Within r²SCAN, a (010) slab of MoCS (Cmc21) (20.2 Å thick film) (remark: doubtful: it includes the strain energy of another functional's geometry) is found to have a surface energy γ of 0.9 J/m2.
Within r²SCAN, a (001) slab of IrGe4 (Ccce) (8.5 Å thick film) is found to have a surface energy γ of 1.1 J/m2.
A (100) slab of MnAl3 (P42/mnm) (9.3 Å thick film) was studied in HSE06 (remark: doubtful: it includes the strain energy of another functional's geometry), where its surface energy γ equals 1.2 J/m2.
A (010) slab of Ag2TlAsS4 (I222) (13.6 Å thick film) was studied in SCAN+rVV10 (remark: doubtful: it includes the strain energy of another functional's geometry), where its surface energy γ equals 0.3 J/m2.
A (0001) slab of Ba3RuN3 (P63/m) (5.5 Å thick film) was studied in r²SCAN, where its surface energy γ equals 0.5 J/m2.
Within PBEsol+D3(BJ), a (010) slab of HgZn2Te3 (Cc) (19.8 Å thick film) (remark: doubtful: it includes the strain energy of another functional's geometry) is found to have a surface energy γ of 0.5 J/m2.
Within PET-OMAD-S (machine-learned potential), a (001) slab of LaTaO4 (I41/a) (5.7 Å thick film) is found to have a surface energy γ of 0.4 J/m2.
The (101) surface of Ti4FeRh (P4/mmm) (8.6 Å film) was studied in PET-OMat-S (machine-learned potential), where its surface energy γ equals 2.1 J/m2.
A (10-10) slab of NiZn2Al6 (P-62m) (6.0 Å thick film) was studied in PBEsol, where its surface energy γ equals 1.1 J/m2.
Within vdW-DF-cx, a (010) slab of CsCuAs (C2/m) (6.2 Å thick film) (remark: doubtful: it includes the strain energy of another functional's geometry) is found to have a surface energy γ of 0.6 J/m2.
A (100) slab of PdAuAg (C2) (6.9 Å thick film) was studied in BEEF-vdW (remark: doubtful: it includes the strain energy of another functional's geometry), where its surface energy γ equals 0.9 J/m2.
The (100) surface of Cu5In (Cmmm) (5.7 Å film) was studied in r²SCAN+SOC, where its surface energy γ equals 1.4 J/m2.